First-principles data

compound  symmetry  case  theory  calculated Eg [eV]
Cr4N  Cmmm, #65  at 5 GPa  AM05  0.0
Cd2SeTe  I-42d  -  hybrid DFT (HSE06)  1.4